Computed values

| compound | space group | system | observed | method | net magnetic moment μ [μB per atom] |
|---|---|---|---|---|---|
| cubic Mn3Ga | Fm-3m | +3% biaxial strain in the (111) plane | Mn3Ga (cubic D0_3, Fm-3m): saturation moment per atom = 0.133 μB (film, 300 K, on V-buffered MgO, possible atomic disorder) | DFT (LDA) | 0.02 |
| Mn$_4$CaBaSb$_4$ | Pm | fixed BaCaMn$_4$Bi$_4$ cell | - | hybrid DFT (HSE06) | 1.69 |
| Sn$_4$V | I-42m | +1% uniaxial deformation along [100] | - | DFT (r2SCAN) | 0.00 |
| AgCo$_2$Mg$_6$ | P-3m1 | - | - | DFT-PBEsol | 0.09 |
| Ni$_8$Co$_2$Mn | C2/m | - | - | vdW-DF-cx | 1.03 |
| CrTlIO$_6$ | C2 | all spins aligned parallel | - | hybrid DFT (HSE06) | 0.22 |
| MgV2P2O10 | C2/m | - | - | DFT-PBEsol | 0.13 |
| hematite (Fe$_2$O$_3$) | - | under 2.5 GPa | Fe2O3 (α (hematite), R-3c) at ambient pressure: saturation moment per atom = 0.002 μB (in a saturating field, along perpendicular to [111], weak ferromagnetic moment of canted antiferromagnet) | DFT-PBEsol | 0.40 |